First-principles data

| crystal | symmetry | system | theory | remark | result |
|---|---|---|---|---|---|
| F diffusion from a deeper to a shallower site at Co/Si-terminated CoSi(100) | - | 4 F adatoms per cell (5.1 per nm²), the least tightly bound one going from its lowest-energy absorbed state 2.15–4.3 Å deep to the lowest-energy one up to 2.15 Å deep, the rest staying on the surface | RPBE on rescaled rev-vdW-DF2 geometries | not checked against measurements; metastable, as a structure with a displaced host atom lies lower; the saddle leads to a state with a displaced host atom; not the effective barrier, as the route passes a lower minimum that would trap the atom | E<sub>TS</sub> − E<sub>IS</sub> without zero-point energy 0.48 eV |
| wurtzite AlN | P6<sub>3</sub>mc | O<sub>N</sub>-Si<sub>Al</sub>, charge +1, spin 1/2, about Cs symmetry, nucleus: N with 1 Si at 1.78 Å and 3 Al at 1.92 to 1.95 Å, 1.78 Å from the atom with the most spin, mean of 2 alike | HSE06 hybrid DFT | this charge is never the stable one | ¹⁴N principal hyperfine coupling constant (smallest in magnitude) 19.8 MHz; nitrogen-14 hyperfine interaction tensor eigenvalue with the middle absolute value 20.1 MHz; largest-magnitude principal component of the nitrogen-14 hyperfine interaction 28.5 MHz; part of the ¹⁴N hyperfine constant a<sub>iso</sub> due to core-electron spin polarization -2.24 MHz |
| amorphous InGaZnO_x (In/Ga/Zn molar ratio 1/4/1) | - | O atom (bonded to 2 In and 2 Ga; 3.36 Å from the defect) at an O vacancy (charge +2; the missing O was bonded to 3 In and 1 Ga; nearest metals In at 2.4 Å, In at 2.5 Å, In at 2.5 Å, Ga at 2.5 Å and Ga at 3.2 Å) | r2SCAN meta-GGA | not checked against measurements; a learned potential made the glass; includes a lasting rearrangement of the glass; without the cell's charged background, about 0.2 eV higher per unit of positive charge; with the core hole its sign may differ | initial-state O 1s binding energy relative to the average for oxygen in the defect-free film 0.48 eV; initial-state O 1s core-level binding energy shift relative to the same atom in the defect-free structure -0.20 eV |
| pristine Cu(110) | - | ordered monolayer of the phosphonic acid C8H19O3P (R-PO(OH)2 → RPO3H* + ½ H2, R = octyl), 3.19 × 10¹⁴ molecules/cm², 2 per cell | optB88-vdW on rev-vdW-DF2 geometries | this kind of calculation missed its lab check; such changes were mostly too negative; noisy by about 0.05 eV; a thicker slab binds a little more weakly | work function shift ΔΦ on coating -1.10 eV |
| amorphous In-Ga oxide (In:Ga = 1:2) | - | mean spectrum of 8 random O atoms, defect-free, quenched sample 6, 1 eV broadening, energy scale calibrated to ZnO's measured peak | r2SCAN with half a core hole | not checked against measurements; a learned potential made the glass | O K-edge σ<sub>abs</sub> at peak 1 of 2 1.01 Mb; X-ray absorption cross-section σ at the 2nd of 2 O K-edge peaks 0.92 Mb |
| C | Fd-3m | Nb<sub>C</sub> defect, charge -1, spin 1, about Td symmetry, nucleus: C with 4 C at 1.54 Å, 4.36 Å from the atom with the most spin, mean of 12 alike | PBEsol on HSE06 geometries | - | ¹³C isotropic hyperfine parameter a<sub>iso</sub> 2.45 MHz; ¹³C anisotropic hyperfine parameter b (A∥ = a + 2b) 0.25 MHz; spin-up minus spin-down electron count in the atom's Voronoi cell 0.003 electrons |
| alpha-Al2O3 | R-3c | Rh on Al's site, charge -2, spin 1, about C3 symmetry, nucleus: O with 3 Al at 1.78 to 1.91 Å and 1 Rh at 2.27 Å, 2.27 Å from the atom with the most spin, mean of 3 alike | r2SCAN on HSE06 geometries | in a test radical the isotropic part was over 25% off the all-electron value | isotropic ¹⁷O HFCC -33.7 MHz; anisotropic ¹⁷O hyperfine coupling constant b (A∥ = a + 2b) -5.77 MHz |
| Mn-for-Co substitution at the coincidence-site-lattice interface of CoSi<sub>2</sub>(111) (Si-terminated) and Ru(0001) | - | interfacial solute density of one atom per 0.86 nm², 7:13 surface cells in coincidence at 5.2°, ruthenium layer strained by 2% and 2% | r2SCAN meta-GGA | not checked against measurements; an idealized interface, with no sites tried inside the Ru; the conductor would break within itself first | free-surface segregation energy from a substitutional site in bulk CoSi<sub>2</sub> (negative if bound), solute on the CoSi<sub>2</sub> fracture surface -0.55 eV |
| Al<sub>3</sub>Sc | Pm-3m | L12 phase, under P = 4 GPa, tensile loading along [100], remaining stress components relaxed, stress and strain referred to the hydrostatically compressed state | r2SCAN meta-GGA | past the first instability in r2SCAN | transverse strain along [010] at 15% tensile strain -2.3 %; transverse strain along [010] at 17.5% tensile strain -2.6 %; transverse strain along [010] at 20% tensile strain -2.9 %; transverse strain along [010] at 22.5% tensile strain -3.0 %; transverse strain along [010] at 25% tensile strain -3.3 %; transverse strain along [010] at 27.5% tensile strain -3.5 % |
| 2×1 reconstructed Si<sub>0.5</sub>Ge<sub>0.5</sub>(100) surface, each dimer atom bearing one H, with O added at a density of 0.8 per square nanometre | - | recoil ejection of SiH from the surface, kick along the outward normal to the group SiH as a whole, which has 1 Si-Si, 1 Si-Ge and 1 Si-O bonds to the surface and whose Si lies 1.38 Å below the highest atom, 1.22 nm² cell at 0 K | r2SCAN meta-GGA | not checked against measurements | energy cost of removing a neutral SiH group with both fragment and surface held rigid 8.25 eV |
| shorted thin-film capacitor of wurtzite-structured Al<sub>0.86</sub>B<sub>0.14</sub>N(0001) with Si-terminated NiSi<sub>2</sub>(111) as top and bottom electrodes | - | 8 cation planes thick, ordered alloy (minority cations in zigzag chains), epitaxially strained fluorite-structure NiSi<sub>2</sub>, ideally abrupt interfaces, single polar domain | r2SCAN+rVV10 | not checked against measurements | bulk ⟨Δz⟩ (mean out-of-plane polar cation–anion offset) 0.56 Å |
| amorphous InGaZnO_x (In/Ga/Zn molar ratio 5/1/6) | - | Zn atom (neighbours O at 1.94, 1.98 and 2.01 Å; H at 1.71 Å; nearest metal Zn at 3.01 Å; 1.71 Å from the defect) at an O vacancy holding two H (charge +2; as one H on metal and a hydroxyl; the missing O was bonded to 4 Zn; nearest metals Zn at 1.9 Å, Zn at 1.9 Å, Zn at 2.0 Å, Zn at 2.0 Å and Ga at 3.6 Å) | LAK ΔSCF on r2SCAN geometries | not checked against measurements; a learned potential made the glass; without the cell's charged background, about 0.2 eV higher per unit of positive charge | Zn 2p core-level shift (CLS) from the mean Zn binding energy in the pristine film 0.38 eV |